First-principles data

crystal, system, method, remark, result
Ru(CH3C(O)CHC(CH2)O) adsorbate on the Ru(10-15) slab, -, rev-vdW-DF2, -, net Bader charge on the adsorbate -0.73 e; work function change on adsorption (one adsorbate per 1.35 nm²) -0.18 eV; highest harmonic wavenumber of the adsorbate 3092 cm-1
MoO2(C2H4)F* on Mo(110), -, rev-vdW-DF2, -, net Bader charge on the adsorbate -2.37 e; work function change on adsorption (one adsorbate per 1.12 nm²) -0.09 eV; highest harmonic wavenumber of the adsorbate 3020 cm-1
Si(100)-(2×1) with one OH and one H on each dimer (OH all on the same side of the row) and adsorbed PCl3, 0.85 intact molecules per nm², r2SCAN+rVV10, "at best metastable, as a reacted form is lower in r2SCAN+rVV10", net Bader charge on the adsorbate -0.01 e; vacuum level shift on adsorption 0.24 eV
"H2O adsorbed on zinc-blende ZnS(110), with one H2S for each top Zn, a third of them split into SH and H", 0.82 intact molecules per nm², r2SCAN+rVV10, "the surface is metastable, as it has a lower form", net Bader charge on the adsorbate -0.03 e; vacuum level shift on adsorption 0.10 eV
CH3N(C)CH3* on Rh(111), -, rev-vdW-DF2, -, net Bader charge on the adsorbate -0.05 e; work function change on adsorption (one adsorbate per 1.01 nm²) -1.09 eV; highest harmonic wavenumber of the adsorbate 3021 cm-1
O3 on acac-precovered Ir(111) (3.1 acac/nm²), "1.61 nm² cell, acac: acetylacetonate", rev-vdW-DF2, "the layer rearranges into a higher form than its reference, and a lower one may exist; an adsorbed state may be short-lived; it may split as it lands; the layer has a lower arrangement that the search missed; the search may have missed a lower arrangement of the layer", net Bader charge on the adsorbate -0.94 e; work function change on adsorption 0.06 eV; highest harmonic wavenumber of the adsorbate 736 cm-1
star-C4 adsorbed on Al-terminated γ-TiAl(110), star-C4: three bare carbon atoms around a fourth, rev-vdW-DF2, -, net Bader charge on the adsorbate -5.03 e; work function change on adsorption (one adsorbate per 1.37 nm²) -0.05 eV; highest harmonic wavenumber of the adsorbate 1139 cm-1
RuCp2 adsorbed on bare α-Al2O3(0001), 0.73 intact molecules per nm², r2SCAN+rVV10, -, net Bader charge on the adsorbate 0.07 e; vacuum level shift on adsorption -0.90 eV
Ti(CH3) on the N/Ti-terminated (100) surface of TiN, -, rev-vdW-DF2, -, net Bader charge on the adsorbate 0.25 e; work function change on adsorption (one adsorbate per 1.07 nm²) -0.04 eV; highest harmonic wavenumber of the adsorbate 3030 cm-1
trimethyl(pyrrolidino)silane adsorbed on amorphous SiO2 with 4.1 OH per nm², 0.69 intact molecules per nm², r2SCAN+rVV10, "one small patch, and a learned potential made the glass; the surface is metastable, as it has a lower form; at best metastable, as a reacted form is lower in r2SCAN+rVV10", net Bader charge on the adsorbate 0.15 e; vacuum level shift on adsorption -0.54 eV
Si2H6 adsorbed on Si-terminated NbSi2(10-12) precovered with 5.2 I per nm², 1.53 nm² cell, rev-vdW-DF2, the surface itself rearranges; an adsorbed state may be short-lived, net Bader charge on the adsorbate -0.04 e; work function change on adsorption -0.04 eV; highest harmonic wavenumber of the adsorbate 2158 cm-1